Simulation summary

1. Cu3TeS3Cl (space group R3m): r²SCAN0 calculated minimum direct band gap 2.767 eV
2. Zn2GeTe3 (space group P3m1, no. 156): LDA+SOC calculated minimum direct band gap 0.609 eV
3. AgLi7O4 (space group P-43m, no. 215): DFT (PBE) lowest optical phonon frequency at Γ (imaginary shown as negative) -73.09 cm^-1, orientationally averaged electronic relative permittivity ε_r,∞ 3.591, polarization-averaged long-wavelength refractive index 1.895, birefringence Δn (n_e − n_o) 0.000
4. Pb2TiHfO6 (space group Amm2), at 3 GPa: DFT (PBEsol) harmonic average of the effective mass of holes over crystal directions 0.514 m_0
5. SnGe2SiO8 (space group C2/m, no. 12): r²SCAN+rVV10 average electron effective mass 0.28 m_0
6. Zr2PbBaO6 (space group Pmm2, no. 25), (001) in-plane biaxial strain of +3%: SevenNet-0 (machine-learned potential) volume 16 Å^3/atom
7. In5As3Sb2 (space group R3m, no. 160): MACE-MPA-0+D3(BJ) (machine-learned potential) volume 31 Å^3/atom
8. Sn2Fe2Ho (space group I4/mmm, no. 139): PET-OMat-S (machine-learned potential) (remark: without LO-TO splitting) highest optical phonon frequency at Γ 222 cm^-1
9. Fe5Pt2Ni3 (space group P2/m), at 12 GPa: DFT (PBE) net magnetic moment μ 1.6 μ_B/atom
10. PtNa2 (space group P63/mmc, no. 194): DFT (PBE) calculated density 6.164 g/cm3, mean nearest-neighbor separation 2.926 Å, a 4.941 Å, unit-cell parameter c 6.143 Å, average distance from the Na site to its first coordination shell 3.152 Å
11. Cu2Li (space group P6/mmm, no. 191): r2SCAN meta-GGA volume 12 Å^3/atom
12. tantalum phosphide (space group P-6m2, no. 187), (11-20) in-plane biaxial strain of -2.25%: LDA (VWN) D(E) averaged from about 0.2 eV below to about 0.2 eV above E_F 0.171 states/eV per atom, avg. Fermi velocity v_F 4.113 10⁵ m/s
13. Fe3GaBi (space group R-3m): DFT (PBEsol) D(E) averaged from about 0.2 eV below to about 0.2 eV above E_F 0.598 states/eV per atom, spin polarization near the Fermi level 4.78 %, maximum spin magnetic moment on a single atom 2.156 Bohr magnetons
14. SnAl2BaO6 (space group R32, no. 155), pressure: 5 GPa: MACE-MPA-0 (machine-learned potential) volume 11 Å^3/atom
15. o-hafnium oxide (space group Pca21, no. 29): HSE06@PBE calculated minimum direct band gap 6.646 eV; vs lab value: HfO2 (phase not stated): smallest direct gap 5.9 eV
16. Mn13Dy3Mg2 (space group C2/m, no. 12): DFT (PBE) ΔE_f 0.1 eV per atom
17. Co3Au3Sn2 (space group R3m), at 6 GPa: DFT (PBEsol) calculated E_gap 0.0 eV
18. rutile SnO2 (space group P42/mnm): HSE06 hybrid DFT calculated minimum direct band gap 2.656 eV; vs lab value: band gap 3.7 eV (rutile, 0 K)
19. CsGe (space group Cmcm, no. 63): DFT (PBE) (remark: doubtful: it includes the strain energy of another functional's geometry) ΔE_f -0.1 eV per atom
20. Cd2PbI6 (space group R3m, no. 160): MACE-MPA-0+D3(BJ) (machine-learned potential) C44 6.32 GPa, Poisson's ratio from the Hill-averaged bulk and shear moduli 0.270
21. Cd2SbBr (space group P3m1, no. 156): PBE+D3(BJ) volume 30 Å^3/atom
22. SiGe (space group I-4m2, no. 119), (001) in-plane biaxial strain of -2.4%, no out-of-plane cell relaxation: GLLB-SC harmonic average of the effective mass of holes over crystal directions 0.171 m_0
23. GaIn3N4 (space group Pm, no. 6), (001) in-plane biaxial strain of -0.75%: DFT-LDA volume 14 Å^3/atom
24. Zr2CN (space group P4/mmm): r2SCAN meta-GGA D(E) averaged from about 0.2 eV below to about 0.2 eV above E_F 0.237 states/eV per atom, avg. Fermi velocity v_F 8.529 10⁵ m/s